First-principles data

Q: What does Boltzmann equation in r2SCAN+U, with Cs's mass set to 23 give for Cs2Ni2Mo3O12 [P213] (temperature: 300, mass of: Cs, mass: 23.0) (remark: without scattering by spins)?
A: The lattice thermal conductivity along b at 300 K by the Boltzmann equation in r2SCAN+U, with one element's mass changed is 1.02 W/(m K) and the lattice thermal conductivity along c at 300 K by the Boltzmann equation in r2SCAN+U, with one element's mass changed is 1.02 W/(m K).

Task: estimate the Boltzmann equation in r2SCAN+U, with O's mass set to 63.5 result for CuO [P4₂/mmc] (temperature: 300, mass of: O, mass: 63.5) (remark: without scattering by spins).
Answer: lattice thermal conductivity along b at 300 K by the Boltzmann equation in r2SCAN+U, with one element's mass changed 41.73 W/(m K) and lattice thermal conductivity along c at 300 K by the Boltzmann equation in r2SCAN+U, with one element's mass changed 21.01 W/(m K)

Q: What does Boltzmann equation in r2SCAN+U, with Ge's mass set to 28.1 give for GeV₂O₄ [Fd3̄m] (temperature: 300, mass of: Ge, mass: 28.1) (remark: without scattering by spins)?
A: The lattice thermal conductivity along b at 300 K by the Boltzmann equation in r2SCAN+U, with one element's mass changed is 44.04 W/(m K) and the lattice thermal conductivity along c at 300 K by the Boltzmann equation in r2SCAN+U, with one element's mass changed is 44.04 W/(m K).

Task: estimate the Boltzmann equation in r2SCAN+U, with Mg's mass set to 58.7 result for MgNiO₂ [R3̄m] (temperature: 300, mass of: Mg, mass: 58.7) (remark: without scattering by spins).
Answer: lattice thermal conductivity along b at 300 K by the Boltzmann equation in r2SCAN+U, with one element's mass changed 25.19 W/(m K) and lattice thermal conductivity along c at 300 K by the Boltzmann equation in r2SCAN+U, with one element's mass changed 26.49 W/(m K)